* BPSG with an atomic ratio B:P:Si = 3:2:14 (modeled as Si$_{28}$B$_6$P$_4$O$_{75}$), reaction B-O + H2S → B-SH + H-O of one molecule with one B-O bond, at one 1.35 Å bond picked as typical, with the attacked B bonded to 3 O, and the leaving O to 1 B and 1 Si at an angle of 142° to the bond, before the molecule comes: r2SCAN+rVV10 (remark: the glass is a bond-switching model) QTAIM charge of the attacked B center 2.43 e, leaving O Bader charge -1.62 e